Computed values

Formula; Symmetry; Case; Functional; Result
V2Pt3S6Se4; P3m1; -; HSE06+D3(BJ); magnetic moment 0.14 μ_B/atom
orthorhombic N3Cl; Cmc21, No. 36; at a pressure of 4 GPa; HSE06+D3; average electron effective mass 1.10 m₀
monoclinic Zr3Ta5Si8; Pm, No. 6; -; mBEEF; density of states within about 0.4 eV of the Fermi energy 0.460 states/eV per atom
rhombohedral ZnCl2; R-3m, No. 166; -; rev-vdW-DF2; "elastic stiffness constant C33 30.27 GPa; elastic stiffness constant C44 6.63 GPa; Poisson's ratio (Hill) 0.293"